Simulation summary

- OH-covered amorphous SiO2 (4.1 nm⁻²), etch step (*O)2SiF2 + HF(g) → (*O)SiF3 + *OH (HF breaking the Si-O back bond, with a neighbouring group of the surface as the proton's relay; once the site has reacted with 1 HF), initial Si site coordination: 2 F at 1.57/1.57 Å + 2 O at 1.61/1.61 Å, A_cell = 1.45 nm²: rev-vdW-DF2//r2SCAN+rVV10 (remark: not checked against measurements; one patch of a glass that a learned potential made; one site of one small amorphous model; the surface is metastable, as it has a lower form) adsorption energy before reaction (negative if bound) -0.73 eV, energy of the product relative to the separated reactants -0.52 eV
- Si(100)-(2×1), with one H on each dimer atom, etch step (*Si)2(*SiH)SiH + HCl(g) → (*Si)(*SiH)SiHCl + *SiH (HCl breaking the Si-Si back bond), 1.18 nm² cell: r2SCAN+rVV10 (remark: not checked against measurements) adsorption energy before reaction (negative if bound) -0.17 eV, energy of the product relative to the separated reactants -0.22 eV